DFT results

Task: estimate the rev-vdW-DF2 result for Rh_6 cluster on the hydroxylated (-111) surface of monoclinic HfO2 with 2.3 nm⁻² terminal OH and 2.3 nm⁻² bridging OH (lowest form found, unreacted with the surface) (remark: the same calculation in r2SCAN+rVV10 missed its lab check; may include a change of the surface itself).
Answer: binding energy per atom against isolated adatoms (positive if bound) 1.02 eV and energy to detach one atom as an isolated adatom 1.54 eV

Q: What does PBEsol give for a supported Sn6 cluster on low-cristobalite SiO2(101) covered with OSiMe3 at 2.4 groups/nm² and OH at 2.4 groups/nm² (lowest form found, unreacted with the surface) (remark: the same calculation in r2SCAN+rVV10 missed its lab check; an atom lies within the surface; may include a change of the surface itself; includes the cost of raising sunken adatoms to the surface)?
A: The binding energy per atom against isolated adatoms (positive if bound) is 2.38 eV and the energy to detach one atom as an isolated adatom is 3.32 eV.

Q: What does RPBE give for Bi cluster with 4 atoms on Al(111) (lowest form found, unreacted with the surface) (remark: the same calculation in r2SCAN+rVV10 missed its lab check)?
A: The binding energy per atom against isolated adatoms (positive if bound) is -0.17 eV, the energy to detach one atom as an isolated adatom is -0.25 eV, the binding energy per atom against free atoms (positive if bound) is 2.36 eV and the energy to split into adsorbed clusters of 2 and 2 atoms is -0.20 eV.

Q: What does rev-vdW-DF2 give for Zn_2 cluster on monolayer MoSe2 (lowest form found, unreacted with the surface) (remark: the same calculation in r2SCAN+rVV10 missed its lab check)?
A: The binding energy per atom against isolated adatoms (positive if bound) is 0.05 eV, the energy to detach one atom as an isolated adatom is 0.10 eV, the energy per atom relative to the bulk metal is 0.90 eV and the binding energy per atom against free atoms (positive if bound) is 0.21 eV.

Q: What does RPBE give for Nb cluster with 4 atoms on Co(0001) (lowest form found, unreacted with the surface) (remark: the same calculation in r2SCAN+rVV10 missed its lab check)?
A: The binding energy per atom against isolated adatoms (positive if bound) is 0.21 eV, the energy to detach one atom as an isolated adatom is 0.43 eV, the energy per atom relative to the bulk metal is 0.93 eV, the binding energy per atom against free atoms (positive if bound) is 5.46 eV and the energy to split into adsorbed clusters of 2 and 2 atoms is 0.95 eV.

Q: What does r2SCAN+rVV10 give for a 3-atom Re cluster on bare GaAs(110) (lowest form found, unreacted with the surface) (remark: this method missed its lab check; may include a change of the surface itself; an atom lies within the surface; a much lower form may have been missed; rests on an intact structure that is metastable against reacting with the surface; the flat form isn't level)?
A: The binding energy per atom against isolated adatoms (positive if bound) is 1.25 eV, the energy to detach one atom as an isolated adatom is 2.40 eV, the energy per atom relative to the bulk metal is 2.89 eV and the binding energy per atom against free atoms (positive if bound) is 5.07 eV.

Task: estimate the r2SCAN+rVV10 result for Fe_4 cluster on monolayer WS2 (lowest form found, unreacted with the surface) (remark: this method missed its lab check).
Answer: binding energy per atom against isolated adatoms (positive if bound) 0.89 eV, energy per atom relative to the bulk metal 2.35 eV and binding energy per atom against free atoms (positive if bound) 2.54 eV

Q: What does PBEsol give for Mn cluster with 4 atoms on Ta(110) (lowest form found, unreacted with the surface) (remark: the same calculation in r2SCAN+rVV10 missed its lab check)?
A: The binding energy per atom against isolated adatoms (positive if bound) is 0.19 eV, the energy to detach one atom as an isolated adatom is 0.26 eV, the binding energy per atom against free atoms (positive if bound) is 4.00 eV and the energy to split into adsorbed clusters of 2 and 2 atoms is 0.39 eV.

Task: estimate the rev-vdW-DF2 result for a 2-atom Co cluster on monolayer MoTe2 (lowest form found, unreacted with the surface) (remark: the same calculation in r2SCAN+rVV10 missed its lab check; an atom lies within the surface; includes the cost of raising sunken adatoms to the surface; a much lower form may have been missed; rests on an intact structure that is metastable against reacting with the surface; a cluster changed between flat and heaped in this method; the flat form isn't level).
Answer: binding energy per atom against isolated adatoms (positive if bound) -0.47 eV and energy to detach one atom as an isolated adatom -0.94 eV

Task: estimate the r2SCAN+rVV10 result for Au_6/RuAl(110) (clean surface) (lowest form found, unreacted with the surface) (remark: this method missed its lab check; a larger cell may hold a lower, longer shape; the program warned about an electronic state; the slab's magnetism may be an artefact).
Answer: binding energy per atom against isolated adatoms (positive if bound) 0.24 eV, energy to detach one atom as an isolated adatom 0.37 eV, energy per atom relative to the bulk metal -0.09 eV, binding energy per atom against free atoms (positive if bound) 3.91 eV, energy to split into adsorbed clusters of 4 and 2 atoms 0.60 eV and energy to split into adsorbed clusters of 3 and 3 atoms 0.69 eV

Task: estimate the r2SCAN+rVV10 result for Re_4/hydroxylated α-Al2O3(0001) with 15.3 μ-OH per nm² (lowest form found, unreacted with the surface) (remark: this method missed its lab check).
Answer: binding energy per atom against isolated adatoms (positive if bound) 2.92 eV, energy per atom relative to the bulk metal 4.25 eV, binding energy per atom against free atoms (positive if bound) 3.71 eV and energy to split into adsorbed clusters of 2 and 2 atoms 5.10 eV

Task: estimate the r2SCAN+rVV10 result for a 3-atom Al cluster on bare TiC(100) (lowest form found, unreacted with the surface) (remark: this method missed its lab check).
Answer: binding energy per atom against isolated adatoms (positive if bound) 0.49 eV, energy to detach one atom as an isolated adatom 0.98 eV, energy per atom relative to the bulk metal 0.37 eV and binding energy per atom against free atoms (positive if bound) 3.37 eV

Task: estimate the RPBE result for Mn_3/(2×2)-O/Ru(0001) (θ_O = 0.25 ML, O at hcp sites) (lowest form found, unreacted with the surface) (remark: the same calculation in r2SCAN+rVV10 missed its lab check; rests on an intact structure that is metastable against reacting with the surface).
Answer: binding energy per atom against isolated adatoms (positive if bound) 0.27 eV, energy to detach one atom as an isolated adatom 0.42 eV and binding energy per atom against free atoms (positive if bound) 2.80 eV

Task: estimate the HSE06+D3(BJ)//r2SCAN+rVV10 result for a 2-atom Sb cluster on bare MgO(100) (lowest form found, unreacted with the surface) (remark: the same calculation in r2SCAN+rVV10 missed its lab check; the flat form isn't level).
Answer: binding energy per atom against isolated adatoms (positive if bound) 1.07 eV, energy to detach one atom as an isolated adatom 2.13 eV and binding energy per atom against free atoms (positive if bound) 1.96 eV

Task: estimate the r2SCAN+rVV10 result for Sn cluster with 4 atoms on Ir(111) (lowest form found, unreacted with the surface) (remark: this method missed its lab check).
Answer: binding energy per atom against isolated adatoms (positive if bound) 0.04 eV, energy to detach one atom as an isolated adatom -0.01 eV, binding energy per atom against free atoms (positive if bound) 4.99 eV and energy to split into adsorbed clusters of 2 and 2 atoms -0.03 eV

Task: estimate the HSE06+D3(BJ)//r2SCAN+rVV10 result for a 4-atom Sb cluster on bare rutile TiO2(110) (lowest form found, unreacted with the surface) (remark: the same calculation in r2SCAN+rVV10 missed its lab check; the program warned about an electronic state; depends on the slab's thickness).
Answer: binding energy per atom against isolated adatoms (positive if bound) 1.82 eV

Task: estimate the r2SCAN+rVV10 result for Sb cluster with 2 atoms on Cu(100) (lowest form found, unreacted with the surface) (remark: this method missed its lab check).
Answer: binding energy per atom against isolated adatoms (positive if bound) 0.06 eV, energy to detach one atom as an isolated adatom 0.12 eV and binding energy per atom against free atoms (positive if bound) 3.88 eV

Q: What does r2SCAN+rVV10 give for a 5-atom Ag cluster on bare RuO2(110) (lowest form found, unreacted with the surface) (remark: this method missed its lab check; the slab's magnetism may be an artefact)?
A: The binding energy per atom against isolated adatoms (positive if bound) is 0.84 eV, the energy to detach one atom as an isolated adatom is 1.03 eV, the energy per atom relative to the bulk metal is 0.62 eV, the binding energy per atom against free atoms (positive if bound) is 2.55 eV and the energy to split into adsorbed clusters of 3 and 2 atoms is 0.86 eV.

Q: What does r2SCAN+rVV10 give for the In_3 cluster on a 1T-HfS2 monolayer (lowest form found, unreacted with the surface) (remark: this method missed its lab check)?
A: The binding energy per atom against isolated adatoms (positive if bound) is -0.13 eV, the energy to detach one atom as an isolated adatom is -0.20 eV and the binding energy per atom against free atoms (positive if bound) is 2.13 eV.

Q: What does PBEsol give for a 2-atom Sb cluster on TiN(111) terminated by a complete F layer at the positions of the next N layer (lowest form found, unreacted with the surface) (remark: the same calculation in r2SCAN+rVV10 missed its lab check; rests on an intact structure that is metastable against reacting with the surface; an idealized termination)?
A: The binding energy per atom against isolated adatoms (positive if bound) is 1.75 eV and the energy to detach one atom as an isolated adatom is 3.51 eV.

Task: estimate the HSE06+D3(BJ)//r2SCAN+rVV10 result for Re_4 adsorbed on pristine β-Si3N4(0001) (lowest form found, unreacted with the surface) (remark: the same calculation in r2SCAN+rVV10 missed its lab check; the surface is metastable, as it has a lower form).
Answer: binding energy per atom against isolated adatoms (positive if bound) 0.16 eV and binding energy per atom against free atoms (positive if bound) 5.85 eV

Q: What does RPBE give for Mg cluster with 4 atoms on Ti(0001) (lowest form found, unreacted with the surface) (remark: the same calculation in r2SCAN+rVV10 missed its lab check; a larger cell may hold a lower, longer shape; the slab's magnetism may be an artefact)?
A: The binding energy per atom against isolated adatoms (positive if bound) is -0.01 eV, the energy to detach one atom as an isolated adatom is -0.01 eV, the energy per atom relative to the bulk metal is -0.29 eV, the binding energy per atom against free atoms (positive if bound) is 1.62 eV and the energy to split into adsorbed clusters of 2 and 2 atoms is 0.05 eV.

Task: estimate the r2SCAN+rVV10 result for a supported gold cluster of 6 atoms on uncovered CoSi2(111) (Si-Co-Si trilayer-terminated) (lowest form found, unreacted with the surface) (remark: this method missed its lab check).
Answer: binding energy per atom against isolated adatoms (positive if bound) -0.34 eV, energy per atom relative to the bulk metal -0.01 eV, binding energy per atom against free atoms (positive if bound) 3.82 eV, energy to split into adsorbed clusters of 4 and 2 atoms 0.00 eV and energy to split into adsorbed clusters of 3 and 3 atoms 0.07 eV

Q: What does HSE06+D3(BJ)//r2SCAN+rVV10 give for a cluster of 4 Nb atoms on adsorbate-free Si(100) in the p(2×2) buckled-dimer reconstruction (lowest form found, unreacted with the surface) (remark: the same calculation in r2SCAN+rVV10 missed its lab check; an atom lies within the surface; the intact adatom is only metastable; the flat form isn't level)?
A: The binding energy per atom against isolated adatoms (positive if bound) is 0.74 eV.